Simulation summary

Ga₄Ca₃O₉ (Cmm2)
functional: r²SCAN
incompressibility: 104 GPa

CaNbPd6 (P4/mmm)
functional: r²SCAN
formation energy per atom: -0.53 eV atom⁻¹

NaV3O8 (P21/m)
functional: r²SCAN
electronic dielectric permittivity εel (r2SCAN meta-GGA): 4.17

K₃I₂Br (P3̄m1)
functional: r2SCAN+rVV10
formation energy per atom: -1.78 eV atom⁻¹

SrBa₃O₄ (Pm3̄m)
functional: G0W0 with the Bethe-Salpeter equation (from r2SCAN)
calculated optical band gap (G0W0-BSE): 3.65 eV
lowest G₀W₀-BSE excitation energy at Q = 0: 3.65 eV
calculated Eb of the optical-gap exciton: 0.40 eV

ScTeSe₄ (C2/m)
functional: optB86b-vdW
net magnetization: 0.00 μ_B/atom

Ga₃Cu₂Sm₃ (Cmcm)
functional: r²SCAN
crystallographic density Dx: 7.78 g cm⁻³
energy relative to competing phases: 19 meV atom⁻¹
DOS at the Fermi level: 0.66 per eV per atom

Al₇Cu₂₄Si (Imm2)
functional: r²SCAN
formation energy per atom: -0.18 eV atom⁻¹